Calculations on β-Ga₂O₃ (space group C2/m) doped with 3.2×10²¹ cm⁻³ Sb (8.33% substitution on the Ga sublattice) (uncharged dopants in a regular array, each next to 6 oxygen atoms, r2SCAN lattice as before doping, mirror-only site symmetry, SOC ignored) with r²SCAN (remark: not checked against measurements) yield a computed mean energy of the Sb s level in the gap (above the valence band edge) of 2.29 eV, a computed bottom of the Sb s level in the gap (above the valence band edge) of 1.75 eV, a computed top of the Sb s level in the gap (above the valence band edge) of 2.48 eV, a filling of the Sb s level in the gap of 100 % and a share on Sb of the Sb s level in the gap of 34 %.
With TASK on r²SCAN geometries, we obtain for the R3m phase of InGaZnO₄ with antimony impurities occupying 6.25% of the indium lattice sites (7.7×10²⁰ per cm³) (ordered uncharged dopants in a crystal with separate gallium and zinc layers, r2SCAN-optimized lattice of the undoped material, spin-orbit effects ignored) (remark: not checked against measurements) a computed mean energy of the Sb s level in the gap (above the valence band edge) of 1.76 eV, a computed bottom of the Sb s level in the gap (above the valence band edge) of 1.61 eV, a computed top of the Sb s level in the gap (above the valence band edge) of 1.79 eV, a filling of the Sb s level in the gap of 100 % and a share on Sb of the Sb s level in the gap of 32 %.
Calculations on In2O3 (Ia-3) with Sb on 6.25% of the In sites (1.9×10²¹ cm⁻³) (periodic array of neutral dopants, site beside 6 O, at the undoped r2SCAN lattice, no spin-orbit coupling) with LAK on r²SCAN geometries (remark: not checked against measurements) yield a computed mean energy of the Sb s level in the gap (above the valence band edge) of 2.29 eV, a computed bottom of the Sb s level in the gap (above the valence band edge) of 2.08 eV, a computed top of the Sb s level in the gap (above the valence band edge) of 2.43 eV, a filling of the Sb s level in the gap of 100 % and a share on Sb of the Sb s level in the gap of 31 %.
Calculations on the R3m phase of InGaZnO₄ with antimony impurities occupying 6.25% of the gallium lattice sites (7.7×10²⁰ per cm³) (ordered uncharged dopants in a crystal with separate gallium and zinc layers, r2SCAN-optimized lattice of the undoped material, spin-orbit effects ignored) with TASK on r²SCAN geometries (remark: not checked against measurements) yield a computed mean energy of the Sb s level in the gap (above the valence band edge) of 1.91 eV, a computed bottom of the Sb s level in the gap (above the valence band edge) of 1.71 eV, a computed top of the Sb s level in the gap (above the valence band edge) of 1.96 eV, a filling of the Sb s level in the gap of 100 % and a share on Sb of the Sb s level in the gap of 32 %.
Calculations on InGaZnO₄ in the R3m structure with 25% Sb occupancy of the In positions (dopant density 3.1×10²¹ cm⁻³) (ordered uncharged dopants in a crystal with separate gallium and zinc layers, r2SCAN-optimized lattice of the undoped material, spin-orbit effects ignored) with r²SCAN (remark: not checked against measurements) yield a computed mean energy of the Sb s level in the gap (above the valence band edge) of 1.60 eV, a computed bottom of the Sb s level in the gap (above the valence band edge) of 0.930 eV, a computed top of the Sb s level in the gap (above the valence band edge) of 1.85 eV, a filling of the Sb s level in the gap of 100 % and a share on Sb of the Sb s level in the gap of 32 %.